Calculated properties

rhombohedral NaBiS2 (R3m)
functional: TASK
hole mass (harmonic mean over directions): 0.996 m_e

monoclinic KAgAu2Se2 (C2/m)
functional: PBEsol
hole mass (harmonic mean over directions): 0.405 m_e
shear modulus (Hill average): 8.09 GPa
Young's modulus (Hill average): 20.89 GPa
Poisson's ratio (Hill average): 0.292
longitudinal speed of sound in a polycrystal: 1.971 km/s

ScInN2 (I41/amd)
functional: PBEsol
hole mass (harmonic mean over directions): 0.555 m_e
shear modulus (Hill average): 114.2 GPa
Young's modulus (Hill average): 286.5 GPa
elastic constant C11: 310.3 GPa
elastic constant C12: 124.4 GPa

LiZrPdAl (F-43m)
functional: WC
hole mass (harmonic mean over directions): 0.883 m_e

tetragonal CsRbGeBr3Cl (I4mm)
functional: HISS
hole mass (harmonic mean over directions): 0.179 m_e
highest zone-centre vibration of the computed cell: 166.2 cm⁻¹

orthorhombic Na2PtS2 (Immm)
functional: r2SCAN
hole mass (harmonic mean over directions): 1.130 m_e

Cs2SrZnI2Br4 (I4/mmm)
functional: PBEsol
hole mass (harmonic mean over directions): 1.056 m_e

BaLa2HfO6 (R3)
functional: r2SCAN
hole mass (harmonic mean over directions): 1.696 m_e
shear modulus (Hill average): 38.65 GPa
Young's modulus (Hill average): 103.4 GPa
elastic constant C11: 207.9 GPa
elastic constant C12: 121.8 GPa

triclinic In2AlGa3P6 (P1)
functional: SCAN+rVV10
hole mass (harmonic mean over directions): 0.234 m_e
energy of mixing from InAl2P3 and InGa2P3 in the Cc structure: 1.362 meV/atom

monoclinic HfZrSn2S8 (Cm)
functional: r2SCAN+D3(BJ)
hole mass (harmonic mean over directions): 0.935 m_e
highest zone-centre vibration of the computed cell: 359.4 cm⁻¹
energy of mixing from ZrSnS4 and HfSnS4 in the P3m1 structure: 0.153 meV/atom

tetragonal Cs2GeCl2I2 (I4/mmm)
functional: r2SCAN
hole mass (harmonic mean over directions): 0.383 m_e

cubic NbRuBi (F-43m)
functional: AK13
hole mass (harmonic mean over directions): 0.692 m_e

rhombohedral Al4BP5 (R3m)
functional: PBEsol
hole mass (harmonic mean over directions): 0.336 m_e

monoclinic NaLiRb2S2 (C2)
functional: PBEsol+D3(BJ)
remark: doubtful
hole mass (harmonic mean over directions): 0.870 m_e

rhombohedral Ge2SnN4 (R3m)
functional: r2SCAN
remark: doubtful
hole mass (harmonic mean over directions): 1.129 m_e

K2CdGeCl6 (R3)
functional: PBEsol
hole mass (harmonic mean over directions): 0.747 m_e
shear modulus (Hill average): 7.65 GPa
Young's modulus (Hill average): 21.17 GPa
elastic constant C11: 48.87 GPa
elastic constant C12: 31.41 GPa

half-Heusler ZrRuTe
functional: N12
hole mass (harmonic mean over directions): 0.725 m_e
shear modulus (Hill average): 72.42 GPa
Young's modulus (Hill average): 188.2 GPa
elastic constant C11: 256.8 GPa
elastic constant C12: 106.3 GPa

triclinic Na2TlBiI4Br2 (P1)
functional: r2SCAN
hole mass (harmonic mean over directions): 0.875 m_e
highest zone-centre vibration of the computed cell: 152.6 cm⁻¹
energy of mixing from Na2TlBiI6 and Na2TlBiBr6 in the R3 structure: 7.169 meV/atom

tetragonal BeCdSe2 (I-42d)
functional: r2SCAN+D4
hole mass (harmonic mean over directions): 0.407 m_e

trigonal CaRhO6Cl (P312)
functional: PBEsol
hole mass (harmonic mean over directions): 1.560 m_e
shear modulus (Hill average): 58.09 GPa
Young's modulus (Hill average): 147.5 GPa
elastic constant C11: 255.4 GPa
elastic constant C12: 106.8 GPa

rhombohedral Cs3NbSeTe3 (R3m)
functional: PBEsol
hole mass (harmonic mean over directions): 1.127 m_e
elastic constant C11: 14.03 GPa
elastic constant C12: 9.04 GPa
elastic constant C13: 8.68 GPa
elastic constant C33: 21.55 GPa

trigonal CsScSe2 (P-3m1)
functional: LDA+SOC
hole mass (harmonic mean over directions): 0.345 m_e

SnBi4Se7 (P-3m1)
functional: r2SCAN+rVV10
hole mass (harmonic mean over directions): 0.304 m_e

YAlCl6 (C2)
functional: r2SCAN+D3(BJ)
remark: doubtful
hole mass (harmonic mean over directions): 1.941 m_e